First-principles data

SCAN predicts that Pb2GeO6 (Pbcn) has a magnetic moment of 0.00 μB per atom. r²SCAN+rVV10 predicts that PrLuO3 (Pnma) (remark: 4f moments left out) has a magnetic moment of 0.00 μB per atom. DFT-r2SCAN gives BaCaMgH6 (#146) a magnetic moment of 0.00 μB per atom. DFT-PBEsol gives Zr2Ge (I4/mcm) a magnetic moment of 0.00 μB per atom. DFT-r2SCAN gives Si39C41 (P-42m) a magnetic moment of 0.00 μB per atom. DFT-r2SCAN gives Nb11WB12 (#38) a magnetic moment of 0.00 μB per atom. r²SCAN+U+rVV10 gives Ni4MnRe2As4TeO26 (#143) (remark: the magnetic order is undecided) a magnetic moment of 0.08 μB per atom. DFT-r2SCAN gives Sr4NiGe3Te4O24 (P312) a magnetic moment of 0.00 μB per atom. r²SCAN+rVV10 predicts that Na2SnGeP2 (#26) has a magnetic moment of 0.00 μB per atom. HSE06+D3 predicts that B2SeS (R3m) has a magnetic moment of 0.00 μB per atom. r²SCAN+U predicts that Al2VO4 (#74) has a magnetic moment of 0.00 μB per atom. DFT-PBEsol gives WAl12 (Im-3) a magnetic moment of 0.00 μB per atom. r²SCAN+rVV10 predicts that CaSn2Sb2 (#166) has a magnetic moment of 0.00 μB per atom. r²SCAN+rVV10 predicts that KLiPt3Zn2Ga3 (#129) has a magnetic moment of 0.00 μB per atom. DFT-HSE06 gives GaAl2As2P (#36) a magnetic moment of 0.00 μB per atom. r²SCAN+U predicts that K2BaV2(PO4)4 (#2) (remark: the magnetic order is undecided) has a magnetic moment of 0.08 μB per atom. r²SCAN+rVV10 gives MoONH (#156) a magnetic moment of 0.00 μB per atom. DFT-PBEsol predicts that Cs2SiTe3 (C2/m) has a magnetic moment of 0.00 μB per atom. DFT-HSE06 predicts that MgPH (Pnma) has a magnetic moment of 0.00 μB per atom. r²SCAN+rVV10 gives ZrSnS3 (#62) a magnetic moment of 0.00 μB per atom. DFT-r2SCAN gives BaSrY26Zn5S23 (P4/mmm) a magnetic moment of 0.00 μB per atom. DFT-r2SCAN predicts that ZnAlPSe (#31) has a magnetic moment of 0.00 μB per atom. DFT-r2SCAN predicts that Tl2Ni3Fe3Te6 (P1) has a magnetic moment of 0.00 μB per atom. DFT-r2SCAN predicts that CuW2N3 (#194) has a magnetic moment of 0.00 μB per atom.